{"compound": "elementary step CH₂CCHCH* + * → CH₂CCHC* + H* on Ir(111)", "method": "harmonic transition-state theory on RPBE//rev-vdW-DF2", "log10 k_fwd (s⁻¹) at 200 °C": 8.6, "log10 k_fwd (s⁻¹) at 300 °C": 9.3, "log10 k_fwd (s⁻¹) at 400 °C": 9.9, "log10 of the reverse rate constant in s⁻¹ at 300 °C, per site at unit coverages": 8.8}
{"compound": "gas-phase ion-pair formation e⁻ + MoCpCl2 → MoCpCl⁺ + Cl⁻ + e⁻", "method": "PBE0-D3(BJ)//ωB97X-D3(BJ)", "remark": "not checked against measurements", "minimum energy thermochemically required for the reaction at 0 K [eV]": 6.89}
{"compound": "formation of the CF₃CH(O)CF₃⁺/H⁻ ion pair (cation rearranged) in electron collisions with free (CF₃)₂CHOH molecules", "system": "parent molecule: hexafluoroisopropanol", "method": "ωB97M-V//ωB97X-D3(BJ)", "remark": "not checked against measurements", "minimum energy thermochemically required for the reaction at 0 K [eV]": 11.96}
{"compound": "W", "space_group": "Im3̄m, No. 229", "system": "random distribution of interstitial nitrogen, 12.0 per 100 lattice sites", "method": "r2SCAN on PBEsol geometries", "density of states at the Fermi level [states/(eV atom)]": 0.50}
{"compound": "trimethyl(pyrrolidino)silane adsorbed on amorphous SiO2 with 4.1 OH per nm²", "system": "coverage 0.69 per nm², intact", "method": "HSE06-D3//r2SCAN+rVV10", "remark": "the same calculation in r2SCAN+rVV10 missed its lab check; one small patch, and a learned potential made the glass; the surface is metastable, as it has a lower form; at best metastable, as a reacted form is lower in r2SCAN+rVV10", "binding energy to the surface (negative if bound) [eV]": -1.23}
{"compound": "amorphous Ga2O3", "system": "O atom (neighbours Ga at 1.88 Å (which has 5 O), Ga at 1.94 Å (5 O), Ga at 1.96 Å (5 O); 2.52 Å from the defect) at interstitial H (charge -1; as H on metal; nearest metals Ga at 1.6 Å, Ga at 2.1 Å, Ga at 2.8 Å, Ga at 2.8 Å and Ga at 3.5 Å)", "method": "HSE06 on r2SCAN geometries", "remark": "such values missed their lab check; a learned potential made the glass; usually not the lowest form at this charge", "¹⁷O NMR quadrupolar coupling parameter C_Q [MHz]": 4.14, "electric field gradient asymmetry parameter": 0.45}
{"compound": "gaseous MoO2Br", "system": "name: bromodioxomolybdenum", "method": "CCSD(T)//ωB97X-D3(BJ)", "remark": "not checked against measurements; a ground state's spin is unsure", "adiabatic EA [eV]": 2.49, "VDE (anion) [eV]": 2.72}
{"compound": "Co/Si-terminated CoSi₂(110) with adsorbed CH₂C", "method": "rev-vdW-DF2", "d(C_ads–Si_surf), shortest [angstrom]": 1.90, "d(C_ads–Co_surf), shortest [angstrom]": 1.99, "r(C–C) within the adsorbate [angstrom]": 1.41, "d(C–H) in the adsorbate [angstrom]": 1.09}